r²SCAN+rVV10 gives the reaction O-H* + HfCp(NMe2)3 → O-Hf(C5H5)(NMe2)2* + HNMe2 (HfCp(NMe2)3 = (cyclopentadienyl)tris(dimethylamido)hafnium) at a full inhibitor layer of pyrrole (bound by pyrrole + OH* → C4H4N* + H2O; 3.3 per nm²) on amorphous HfO2 surface with an OH density of 6.7 nm⁻² (supercell area of 1.19 nm²) (remark: not checked against measurements; one patch of a glass that a learned potential made) an ETS relative to the separated reactants of 0.76 eV, an activation barrier from the adsorbed state of 1.77 eV and an ETS(inhibited) − ETS(uninhibited), each at its best site of 2.49 eV.
r²SCAN+rVV10 predicts that the reaction [C2F3O2]* + Mo(CO)6 → [C2F3O2]Mo(CO)5* + CO at a full inhibitor layer of CF3COOH (bound by CF3COOH + OH* → C2O2F3* + H2O; 3.6 per nm²), less one molecule per cell, on amorphous Al2O3 with 7.2 OH per nm² (1.11 nm² cell) (remark: not checked against measurements; one patch of a glass that a learned potential made; the slab has a lower form) has an ETS relative to the separated reactants of 0.51 eV, an activation barrier from the adsorbed state of 1.57 eV, a reaction energy from the separated reactants to the adsorbed products of 0.38 eV and a reaction energy from the separated reactants to the separated products of 0.61 eV.